We ran r2SCAN on a (202̄1)-oriented surface of LaMgGa (P6̄2m) and found that its specific surface energy is 1.05 J m⁻².

When a (010)-oriented surface of SiNBr (Pca2₁) is calculated with r²SCAN+D4, the specific surface energy is 0.10 J m⁻².

We ran r2SCAN on a (103)-oriented surface of YNi₂Ge₂ (I4/mmm) (no spin) and found that its specific surface energy is 1.21 J m⁻².

We ran r2SCAN on the (221) surface of Ti3Pt (Pm-3m) and found that its specific surface energy is 2.05 J m⁻².

When a (0001)-oriented surface of Ta₂GaC (R3m) is calculated with r2SCAN, the specific surface energy is 2.53 J m⁻².

We ran r2SCAN on a (111)-oriented surface of VMo₃ (Fm3̄m) and found that its specific surface energy is 3.35 J m⁻².

We ran r2SCAN on a (101)-oriented surface of MgPd₂Si₂ (I4/mmm) (another cut) and found that its specific surface energy is 1.01 J m⁻².

When the (11-1) surface of CuGe2P3 (Cc) is calculated with r2SCAN, the specific surface energy is 0.91 J m⁻².

We ran r2SCAN on the (110) surface of CsCl-type LaZn (Pm-3m) and found that its specific surface energy is 0.83 J m⁻².

When the (013) surface of LaMgAl (Imma) is calculated with r2SCAN, the specific surface energy is 1.08 J m⁻².

We ran r²SCAN+D4 on a (010)-oriented surface of SiNF (Pca2₁) and found that its specific surface energy is 0.17 J m⁻².

When a (114)-oriented surface of Ti₅Al₃ (I4/mmm) is calculated with r2SCAN, the specific surface energy is 1.95 J m⁻².

When a (111)-oriented surface of La₃Ga (Pm3̄m) is calculated with r2SCAN, the specific surface energy is 0.76 J m⁻².

When the (111) surface of Ti3ZnSb2 (P-4m2) is calculated with r2SCAN (remark: perhaps lowered by a distortion), the specific surface energy is 0.91 J m⁻².

We ran r2SCAN on a (311)-oriented surface of zinc-blende InSb (F4̄3m) and found that its specific surface energy is 0.53 J m⁻².

We ran r2SCAN on a (210)-oriented surface of Y₃InB (Pm3̄m) and found that its specific surface energy is 1.22 J m⁻².

When a (102)-oriented surface of Mn₂Co₂N (P4/mmm) is calculated with r2SCAN, the specific surface energy is 1.66 J m⁻².

We ran r2SCAN on a (211)-oriented surface of PtCu₃ (Pm3̄m) and found that its specific surface energy is 1.89 J m⁻².

We ran r2SCAN on a (112)-oriented surface of Ta₂Si (I4/mcm) and found that its specific surface energy is 2.66 J m⁻².

When the (101) surface of W4CoOs (I422) (no spin) is calculated with r2SCAN, the specific surface energy is 3.32 J m⁻².

We ran r2SCAN on a (112)-oriented surface of CeOs₂B₂C (I4/mmm) and found that its specific surface energy is 1.66 J m⁻².

When a (210)-oriented surface of cubic perovskite PbTiO₃ is calculated with r2SCAN, the specific surface energy is 0.84 J m⁻².